Calculated properties

| crystal | symmetry | case | method | result |
|---|---|---|---|---|
| Ge6 Pb1 Sn1 | P3m1 | - | DFT (r2SCAN) | density of electronic states g(E) within roughly 0.2 eV on either side of the Fermi level 0.242 states/eV per atom |
| Ga2 In1 P3 | P3m1 | biaxially strained by +1.5% in the (0001) plane, cell otherwise fixed | GLLB-SC | hole effective mass (harmonic mean over directions) 0.233 m₀ |